Computed values

We ran r2SCAN with independent particles and r2SCAN's gap, at 589 nm on AlGeSe (No. 166) (gap: own, wavelength: 589, thickness: 500) and found that its index of refraction at 589 nm is 3.25 and its optical anisotropy Δn (589 nm) is 0.213.

When TiLi₂S₃ (No. 70) (gap: G0W0, wavelength: 589, thickness: 500) is calculated with an independent-particle absorption spectrum (r2SCAN+rVV10, shifted to G0W0's gap), the index of refraction at 589 nm is 3.96 and the optical anisotropy Δn (589 nm) is 0.452.

We ran r2SCAN+rVV10 with independent particles and HSE06's gap, at 589 nm on Tl3NbTe4 (I-43m) (gap: HSE06, wavelength: 589, thickness: 500) and found that its index of refraction at 589 nm is 4.25 and its optical anisotropy Δn (589 nm) is 0.000.

When NbOBr₂ (No. 2) (gap: HSE06, wavelength: 589, thickness: 500) is calculated with r2SCAN with independent particles and HSE06's gap, at 589 nm, the index of refraction at 589 nm is 2.61 and the optical anisotropy Δn (589 nm) is 0.637.